First-principles data

reaction Ru(tmm)(CO)3* → Ru(CH2C(CH)CH2)(CO)3* + H* on Ru(0001) precovered with 7.5 H per nm², 1.59 nm² cell, tmm: trimethylenemethane
functional: rev-vdW-DF2
remark: this method missed its lab check on clean surfaces' barriers; an adsorbed state may be short-lived
activation energy (E_a) relative to the adsorbed reactant state: 0.29 eV

pristine molybdenum (110) substrate, C atom (in C10H9ClHf; bonded to H, 2 C and Hf; one of 7 alike) of reacted HfCp2Cl2 (split into C10H9ClHf (on Mo), H (on Mo) and Cl (on Mo)), coverage 0.89 per nm²
functional: r²SCAN ΔSCF on r²SCAN+rVV10 geometries
remark: not checked against measurements; other products may be lower
core-level C 1s binding-energy shift (relative to C bonded to H, 2 C and Hf in gaseous HfCp2Cl2, after adding the adsorbate-free surface's work function): -0.90 eV
initial-state part of the C 1s shift (relative to C bonded to H, 2 C and Hf in gaseous HfCp2Cl2, after adding the adsorbate-free surface's work function): 1.25 eV
final-state (screening) part of the C 1s shift (relative to C bonded to H, 2 C and Hf in gaseous HfCp2Cl2, after adding the adsorbate-free surface's work function): -2.15 eV

C in-diffusion at Si-terminated C54 TiSi2(111), axes a < b < c, 1.5 C atoms/nm², from its most stable site up to 2.15 Å deep to that 2.15 to 4.3 Å deep
functional: RPBE + harmonic transition-state theory on rescaled rev-vdW-DF2 geometries and vibrations
remark: not checked against measurements; the clean surface is partly reconstructed; a host atom moved far off its site
log10 k (k in s⁻¹) at 200 °C: 2.1
log10 k (k in s⁻¹) at 300 °C: 4.0
log10 k (k in s⁻¹) at 400 °C: 5.3

gas-phase electron-impact dissociative ionization e + GaCl(NH2) → Ga(NH2)⁺ + Cl + 2e
functional: B2GP-PLYP-D3(BJ)//ωB97X-D3(BJ)
remark: not checked against measurements
thermodynamic threshold (T = 0 K): 10.94 eV

the aqueous equilibrium [MoO3(C2O4)]²⁻ + C2H2O4 ⇌ [MoO2(C2O4)2]²⁻ + H2O, ligand, in any protonation state: oxalate
functional: ωB97M-V/C-PCM//B3LYP-D4 with no outer waters
remark: not checked against measurements, and ωB97M-V/SMD's mean absolute error on binding constants is 8.1 log units
log K_eq at 25 °C: 12.6

gaseous WOF4(AsH3), name: (arsine)tetrafluorooxotungsten
functional: ωB97M-V without VV10//ωB97X-D3(BJ)
remark: not checked against measurements
mean static electronic polarizability volume α′: 11.5 Å³

WF6 adsorbed on a-Si2N2O (1.7 NH2 nm⁻², 3.4 OH nm⁻², 3.4 NH nm⁻²), coverage 0.85 per nm², intact
functional: r²SCAN+rVV10
remark: one small patch, and a learned potential made the glass; the surface is metastable, as it has a lower form; a bond of the surface opens
shortest bond from adsorbate W to surface O: 1.85 Å
shortest donor-H-to-acceptor distance in N-H···F hydrogen bonds from the surface: 1.57 Å
largest change in tungsten-fluorine bond length on adsorption: 0.147 Å

amorphous In-Ga-O with In:Ga = 1:2, In atom (bonded to 5 O; to 6 O without the defect; 2.97 Å from the defect) at interstitial H (charge -1; as H on metal; nearest metals Ga at 1.5 Å, In at 3.0 Å, In at 3.0 Å, Ga at 3.1 Å and Ga at 3.2 Å)
functional: LAK on r²SCAN geometries
remark: such values missed their lab check, which had only other elements; a learned potential made the glass; usually not the lowest form at this charge
¹¹⁵In quadrupole coupling C_Q (eQV_zz/h): -304 MHz

gaseous Ti(O)H, name: hydridooxotitanium
functional: r²SCAN-D4//ωB97X-D3(BJ)
remark: not checked against measurements
vertical IP: 7.97 eV
IP_ad: 7.57 eV
vertical electron affinity: 1.20 eV
adiabatic electron affinity (AEA): 1.29 eV
negative-ion vertical detachment energy: 1.31 eV

rutile TiO2 supercell (8 formula units) with 1 Ga and 1 V substituting for Ti atoms, lowest arrangement found, stress-free, space group P1, the ideal rutile cell's axes a ≤ b
functional: DFT-LDA
remark: not checked against measurements
a-axis lattice constant: 4.550 Å
cell length b: 4.552 Å
lattice constant c: 2.911 Å
volume per formula unit: 30.15 Å³
max. cell-angle deviation from 90°: 0.6 °

copper (Cu) (Fm-3m, no. 225), Ag-F pair (Ag on Cu's site and F on Cu's site), 108-site supercell
functional: PBEsol on rescaled r²SCAN geometries
remark: the same calculation in r2SCAN missed its lab check on indium's pairs in Cu and Ag
E_bind for the most energetically favourable geometry found (positive if bound): 0.159 eV

imidazole adsorbed on β-Si3N4(0001) with 6.0 NH2 and 6.0 NH per nm², coverage 0.67 per nm², intact
functional: r²SCAN+rVV10
remark: not checked against measurements
adsorption energy, negative when adsorption is favourable: -0.59 eV